a free-standing HfO2 slab (parent phase: antipolar orthorhombic Pbca, orientation: (001), cation layers: 2) (pristine surface, indexed using lattice parameters 10.0, 5.2 and 5.0 Å) was studied in r2SCAN+rVV10 (remark: not checked against measurements; the film left that phase as it relaxed, and what it became depends on the search), where its average metal–oxygen bond distance for surface O bonded to 2 cations equals 2.00 Å, its avg. Bader charge of surface O (CN = 2) equals -1.27 e, its average metal–oxygen bond distance for surface O bonded to 3 cations equals 2.07 Å and its avg. Bader charge of surface O (CN = 3) equals -1.30 e. a free-standing (100) film of 6 cation layers cut from polar orthorhombic (Pca21) Hf0.5Zr0.5O2 (polar axis c, Hf and Zr in alternate planes, at -1.5% biaxial strain, bare) was studied in r2SCAN+rVV10 (remark: not checked against measurements), where its mean d(M–O_2c) at the P⁻ surface equals 2.01 Å, its average Bader charge of O bonded to 2 cations at the negative polar face equals -1.27 e, its mean d(M–O_3c) at the P⁻ surface equals 2.06 Å, its average Bader charge of O bonded to 3 cations at the negative polar face equals -1.30 e, its mean d(M–O_4c) at the P⁻ surface equals 2.21 Å and its average Bader charge of O bonded to 4 cations at the negative polar face equals -1.34 e.